DFT results

rhombohedral GaInSe2 (R3m) by PBEsol+D3(BJ) => electron effective mass 0.07 electron masses
monoclinic AgCuK4P2 (C2/m), +1.5% biaxial strain parallel to (100) by PBEsol => electron effective mass 0.40 electron masses
monoclinic AlGaS3 (Cm) by PBE+D3(BJ) (remark: doubtful) => electron effective mass 0.59 electron masses
CaPbSn2O6 (P4/mmm) by vdW-DF-C09 => electron effective mass 0.22 electron masses
InGa3Se4 (P3m1), -1.5% biaxial strain in the (0001) plane by LDA => electron effective mass 0.09 electron masses
triclinic In4S3Se (P1) by PBE+D3(BJ) => electron effective mass 0.26 electron masses
cubic CaSe4Y2 (Fd-3m) by r2SCAN => electron effective mass 0.49 electron masses
trigonal Mg2Pb4S5Se (P3m1), constrained to the Mg2Cd4S5Se lattice by PBE => electron effective mass 0.88 electron masses
Sc3AlN4 (Pm) by optB86b-vdW => electron effective mass 0.57 electron masses
monoclinic CdMgO6Sn2 (Cm), ε_[100] = -2%, uniaxial by PBE => electron effective mass 0.23 electron masses
WMoTe4 (P-6m2) by optB88-vdW (remark: doubtful) => electron effective mass 0.90 electron masses
geikielite (MgO3Ti) by LDA (remark: doubtful) => electron effective mass 3.56 electron masses
Ta2O5 (I4/mmm) by PBE => electron effective mass 0.41 electron masses
tetragonal GaHgInTe4 (I-4), +2.25% biaxial strain parallel to (001) by r2SCAN => electron effective mass 0.12 electron masses
orthorhombic O6SSn3 (Cmcm) by LDA => electron effective mass 0.72 electron masses
tetragonal CuNa3O3 (P4_2/mnm), +0.75% biaxial strain parallel to (110) by LDA (remark: doubtful) => electron effective mass 2.19 electron masses
monoclinic GeN8Si2Sn3 (Pm), -2% biaxial strain parallel to (001) by PBE => electron effective mass 0.24 electron masses
tetragonal Al2In3Sb5 (I-4m2) by AM05 (remark: doubtful: the gap is so narrow that the bands may be inverted) => electron effective mass 0.02 electron masses
rhombohedral GaInSeTe (R3m) by PBE+D4 (remark: doubtful: the gap is so narrow that the bands may be inverted) => electron effective mass 0.06 electron masses
orthorhombic CdO4SnZn (Imma) by PBE (remark: doubtful: the gap is so narrow that the bands may be inverted) => electron effective mass 0.16 electron masses
monoclinic Cd2Te3Zn (Cm) by mBJ => electron effective mass 0.15 electron masses
monoclinic Al4GaInN6 (Cm), +0.8% biaxial strain parallel to (100) by PBEsol => electron effective mass 0.25 electron masses
In2AlP2As (Imm2), -3% uniaxial strain along [010], other dimensions held by PBE => electron effective mass 0.09 electron masses
tetragonal Be4HgTe5 (I-4) by LAK => electron effective mass 1.34 electron masses